Cl on O's site in amorphous Ga-Zn oxide (Ga:Zn = 2:1), charge +1, as a chloride ion, with Cl bonded to Ga at 2.30 Å, Ga at 2.36 Å, Ga at 2.48 Å | r²SCAN (remark: a learned potential made the glass) | highest harmonic wavenumber of the defect's atoms, with the host held 335 cm-1 | Bader charge of that Cl -0.62 e
CH3CN* → CH2CN* + H* on Ni/Si-terminated NiSi(111) | r2SCAN+rVV10//rev-vdW-DF2 (remark: the same calculation in rev-vdW-DF2 missed its lab check) | activation barrier from the adsorbed reactant 1.05 eV | energy of the transition state relative to the gas-phase reactant -1.08 eV